DFT results

When the etch step (*Ge)Ge(OH)3 + HF(g) → *GeH + GeF(OH)3(g) (HF breaking the last Ge-Ge back bond; once the site has reacted with 2 H2O) on Ge(100)-(2×1), with one H on each dimer atom (1.28 nm² cell) is calculated with r2SCAN+rVV10 (remark: may include the relief of strain in an etched pit), the length of the new Ge-H bond in the product is 1.54 Å.